Simulation summary

[ωB97M-V//ωB97X-D3(BJ)] the product complex of the gas-phase ligand exchange AlH(CH3)2 + SiH2I2 → Al(CH3)2I + SiH3I, singlet (remark: not checked against measurements): enthalpy at 298 K relative to the separated reactants = -117.9 kJ/mol
[PW6B95-D3(BJ)//ωB97X-D3(BJ)] the product complex of the gas-phase ligand exchange MoOF4 + SiH3N(CH3)2 → MoO(N(CH3)2)F3 + SiH3F, singlet (remark: not checked against measurements): enthalpy at 298 K relative to the separated reactants = -111.1 kJ/mol